Calculated properties

tetragonal Mn3FeCo4Sb2 in I4/mmm, reactions: hydrogen carbon monoxide, pH: 7; RPBE; UL(HER) from RPBE: -0.51 V; limiting potential of CO2's reduction to CO in RPBE: -0.82 V; free energy of adsorption of H with the RPBE functional: 0.51 eV; free energy that frees CO from the electrode in RPBE: 0.12 eV; limiting potential of hydrogen evolution less that of CO2's reduction to CO in RPBE: 0.30 V